Computed values

The point defect Fe_W in tetragonal W2B (ditungsten boride) [I4/mcm, tetragonal] ((001)-oriented, in-plane biaxial strain of -2%, 1 of 16 sites doped) was studied in PBE, where its substitution energy equals 0.16 eV.

orthorhombic TiSi (titanium monosilicide) [Cmmm, orthorhombic] was studied in PBE, where its lattice constant a equals 3.642 Å, its lattice constant b equals 4.216 Å and its lattice constant c equals 3.814 Å.

Within LDA, the neutral point defect Ni_Ge in tetragonal ordered Ni3Ge0.5Si0.5 [P4/mmm, tetragonal] (cell size N_atoms = 32) is found to have a net spin moment of the cell of 1.654 μB and a largest spin moment on one atom of 0.340 μB.

The neutral point defect Va_Zr in tetragonal Zr2N [P42/mnm, tetragonal] (cell size N_atoms = 24) was studied in PBEsol (remark: doubtful: the average over energy may be far from the value at the Fermi level itself, and can even change the other way), where its density of states within about 0.4 eV of the Fermi level equals 0.619 states/eV per atom.